Calculated properties

According to PBEsol, the (100) surface of GaAlAsSb in Pmm2 (10.5 Å film) has a surface formation energy of 0.65 J/m2.